Compound; Space group; Case; Theory; Remark; Result
tetragonal BaYIn2; P4/mmm, #123; neutral yttrium-on-indium antisite (YIn), cell size N_atoms = 32; r2SCAN meta-GGA; -; "avg. 1NN radial relaxation around the defect (+ outward, − inward) 0.006 angstrom; maximum change in position of a host atom 0.274 angstrom"
monoclinic HfTi2SiO8; P2/m, #10; neutral silicon-on-titanium antisite (SiTi), cell size N_atoms = 48; r2SCAN meta-GGA; -; "avg. 1NN radial relaxation around the defect (+ outward, − inward) -0.136 angstrom; maximum change in position of a host atom 0.158 angstrom"
triclinic NbMoS2Se2; P-1, #2; neutral selenium-on-sulfur antisite (SeS) (next to 2 Mo and 1 Nb), cell size N_atoms = 24; r2SCAN+rVV10; -; "avg. 1NN radial relaxation around the defect (+ outward, − inward) 0.038 angstrom; maximum change in position of a host atom 0.054 angstrom"
rhombohedral NiAgAl3; R3m, #160; neutral nickel-on-aluminum antisite (NiAl) (next to 3 Ni), cell size N_atoms = 35; r2SCAN meta-GGA; doubtful: a label or description may not fit the structure that was computed; avg. 1NN radial relaxation around the defect (+ outward, − inward) -0.108 angstrom
Zr6AuSn; Pm-3; neutral Sn-on-Zr antisite, 32-atom cell; r2SCAN meta-GGA; -; "avg. 1NN radial relaxation around the defect (+ outward, − inward) 0.024 angstrom; maximum change in position of a host atom 0.099 angstrom"
Mg2NiO3; P-3m1; neutral Mg vacancy, 54-atom cell; r2SCAN meta-GGA; -; "avg. 1NN radial relaxation around the defect (+ outward, − inward) 0.163 angstrom; maximum change in position of a host atom 0.215 angstrom"
cubic Fe2GaAl; Fm-3m, #225; neutral iron-on-aluminum antisite (FeAl), cell size N_atoms = 32; GGA-PBEsol; -; "avg. 1NN radial relaxation around the defect (+ outward, − inward) -0.049 angstrom; maximum change in position of a host atom 0.049 angstrom"
trigonal Cd5Zn3Se8; P3m1, #156; neutral selenium vacancy (VSe) (site 4 of 8), cell size N_atoms = 48; HSE06 hybrid DFT; -; "avg. 1NN radial relaxation around the defect (+ outward, − inward) -0.487 angstrom; maximum change in position of a host atom 0.693 angstrom"
triclinic Hf2Pt3Se5Te5; P1, #1; neutral tellurium vacancy (VTe) (site 2 of 5), cell size N_atoms = 30; r2SCAN+D3(BJ); -; "avg. 1NN radial relaxation around the defect (+ outward, − inward) 0.012 angstrom; maximum change in position of a host atom 0.266 angstrom"
trigonal Cd8Se5Te3; P3m1, #156; neutral selenium vacancy (VSe) (site 4 of 5), cell size N_atoms = 48; r2SCAN meta-GGA; -; "avg. 1NN radial relaxation around the defect (+ outward, − inward) -0.418 angstrom; maximum change in position of a host atom 0.912 angstrom"
orthorhombic Hf3TiC4; Pmmm, #47; neutral titanium vacancy (VTi), cell size N_atoms = 32; r2SCAN meta-GGA; -; "avg. 1NN radial relaxation around the defect (+ outward, − inward) 0.131 angstrom; maximum change in position of a host atom 0.167 angstrom"
tetragonal AgAlSnTe4; I-4, #82; neutral silver-on-aluminum antisite (AgAl), cell size N_atoms = 35; GGA-PBEsol; -; "avg. 1NN radial relaxation around the defect (+ outward, − inward) 0.096 angstrom; maximum change in position of a host atom 0.120 angstrom"
tetragonal HfTiRh6; P4/mmm, #123; neutral hafnium vacancy (VHf), cell size N_atoms = 32; r2SCAN meta-GGA; -; "avg. 1NN radial relaxation around the defect (+ outward, − inward) -0.062 angstrom; maximum change in position of a host atom 0.085 angstrom"
cubic BaSrAl4; F-43m, #216; neutral aluminum vacancy (VAl), cell size N_atoms = 24; r2SCAN meta-GGA; -; "avg. 1NN radial relaxation around the defect (+ outward, − inward) 0.145 angstrom; maximum change in position of a host atom 0.182 angstrom"
PdAu6Cu; P4/mmm; neutral Au vacancy (next to 8 Au and 4 Cu), 32-atom cell; r2SCAN meta-GGA; -; "avg. 1NN radial relaxation around the defect (+ outward, − inward) -0.065 angstrom; maximum change in position of a host atom 0.102 angstrom"
monoclinic La5Sn2O12; C2/m, #12; neutral tin vacancy (VSn), cell size N_atoms = 38; GGA-PBEsol; -; "avg. 1NN radial relaxation around the defect (+ outward, − inward) 0.571 angstrom; maximum change in position of a host atom 2.173 angstrom"
monoclinic Zn4S3Se; Cm, #8; neutral sulfur vacancy (VS) (site 5 of 6), cell size N_atoms = 32; HSE06 hybrid DFT; -; "avg. 1NN radial relaxation around the defect (+ outward, − inward) -0.107 angstrom; maximum change in position of a host atom 0.653 angstrom"
TaWMo2; P4/mmm; neutral Mo vacancy, 32-atom cell; r2SCAN meta-GGA; -; "avg. 1NN radial relaxation around the defect (+ outward, − inward) -0.026 angstrom; maximum change in position of a host atom 0.057 angstrom"
rhombohedral Sc4IrCu2In; R-3m, #166; neutral iridium vacancy (VIr), cell size N_atoms = 32; r2SCAN meta-GGA; -; "avg. 1NN radial relaxation around the defect (+ outward, − inward) 0.004 angstrom; maximum change in position of a host atom 0.086 angstrom"
hexagonal SrPd3Au2; P6/mmm, #191; neutral gold vacancy (VAu), cell size N_atoms = 36; r2SCAN meta-GGA; -; "avg. 1NN radial relaxation around the defect (+ outward, − inward) -0.048 angstrom; maximum change in position of a host atom 0.149 angstrom"
monoclinic Ba2Cu2HfS5; C2/m, #12; neutral sulfur vacancy (VS) (next to 2 Cu), cell size N_atoms = 30; r2SCAN meta-GGA; -; "avg. 1NN radial relaxation around the defect (+ outward, − inward) 0.128 angstrom; maximum change in position of a host atom 0.136 angstrom"
rhombohedral SrCaNiZn; R3m, #160; neutral zinc-on-nickel antisite (ZnNi), cell size N_atoms = 28; r2SCAN meta-GGA; -; "avg. 1NN radial relaxation around the defect (+ outward, − inward) 0.080 angstrom; maximum change in position of a host atom 0.093 angstrom"
Zr5Ga2Sb; Fmmm; neutral Ga-on-Zr antisite (11-fold site), 32-atom cell; r2SCAN meta-GGA; -; "avg. 1NN radial relaxation around the defect (+ outward, − inward) -0.015 angstrom; maximum change in position of a host atom 0.226 angstrom"
triclinic Ge2SbSe3; P-1, #2; neutral selenium vacancy (VSe) (next to 3 Ge), cell size N_atoms = 36; r2SCAN+rVV10; -; "avg. 1NN radial relaxation around the defect (+ outward, − inward) -0.204 angstrom; maximum change in position of a host atom 0.806 angstrom"